| compound | symmetry | system | method | remark | result | observed |
|---|---|---|---|---|---|---|
| C10H4Cl2N2S | P-1 | - | rVV10 | - | calculated band gap 1.44 eV | - |
| La2CuIrAs2O2 | P-4m2 | ε_biax = -4.5% in the (001) plane | r²SCAN | - | lattice parameter a 3.960 angstrom; c 9.024 angstrom; ρ 8.396 g/cc; average nearest-neighbor distance 2.396 angstrom; shortest Ir–neighbor distance in the first coordination shell 2.438 angstrom; longest Ir bond length in the first coordination shell 2.438 angstrom | - |
| intermetallic Mn4Co8ZnIn3 | Pm-3m | - | PET-OMat-S (machine-learned potential) | - | average volume per atom 12.8 Å³ per atom | - |
| B5AlN4P2 | R3 | - | r2SCANh | - | calculated band gap 3.33 eV | - |
| ordered Sn0.5Ge0.5O2 | Cmmm | ε_biax = -2.4% in the (100) plane | evGW0@PBEsol | - | calculated minimum direct band gap 3.695 eV | - |
| AlB2N3 | C2/m | - | r2SCAN+rVV10 | doubtful | hole eff. mass (directional harmonic avg.) 1.025 m_e | - |
| Cs3SbO4 | Imm2 | lattice fixed to that of Cs3BiO4 | B1WC | - | calculated minimum direct band gap 4.172 eV | - |
| Cs4Au2AsP | Amm2 | - | GLLB-SC | - | hole eff. mass (directional harmonic avg.) 1.167 m_e | - |
| C6H5PO3 | P21/m | P = 1 GPa | LDA | - | hole eff. mass (directional harmonic avg.) 3.026 m_e | - |
| gold(I) cyanide (AuCN) | R3m | - | r2SCAN+D3(BJ) | - | m_e* 0.42 m_e | - |
| Al6N3P2As | Pmm2 | - | GGA-PBEsol | - | density of states within about 0.4 eV of the Fermi energy 0.151 states/eV per atom | - |
| intermetallic Y2Ni4In3 | P-3m1 | - | vdW-DF3-opt1 | - | density of states within about 0.2 eV of the Fermi energy 0.648 states/eV per atom | - |
| intermetallic Co2NiCu2 | R-3m | - | r2SCAN-L | - | magnetic moment per atom 0.80 μB/atom | - |
| Sr2CN2Cl2 | P-3m1 | - | PET-MAD-S 1.6 (machine-learned potential) | without LO-TO splitting | maximum zone-center phonon frequency (no LO-TO splitting) 2071 cm⁻¹ | - |
| ordered In0.5Ga0.5P | P3m1 | - | GW (G0W0 from PBE) | - | calculated band gap 1.41 eV | In0.5Ga0.5P (phase not stated): band gap = 1.83 eV (p-type) |
| K3Rb3H4F2 | C2 | - | GGA-PBEsol | - | formation energy -1.03 eV per atom | - |